* Sr2YScNi4Zn2 [C222, #21], lattice parameters set to Sr2YScPt4Zn2 values: HSE calculated band gap 0.00 eV